Calculated properties

According to TM, Ni2NbTi (space group Imma) (remark: doubtful: it includes the strain energy of another functional's geometry) has a formation energy of -0.24 eV per atom.

At the PET-MAD-S 1.6 (machine-learned potential) level, AgK2Fr3P2 (space group R-3m) shows a formation energy of -0.29 eV per atom.